{"formula": "Ta-Mo-Ru-Ir compound Ta₂Mo₄RuIr", "sg": "Pmmm, no. 47", "xc": "HSE06", "electronic density of states near the Fermi level (within about 0.4 eV) [states/eV per atom]": 0.755, "polycrystalline shear modulus in the Voigt-Reuss-Hill approximation [GPa]": 119.5, "Young's modulus E in the Hill approximation [GPa]": 315.0, "frequency of the highest optical mode at Γ in the computed cell [cm^-1]": 280.9, "VRH Poisson's ratio": 0.318, "polycrystalline longitudinal sound velocity [km s⁻¹]": 5.697}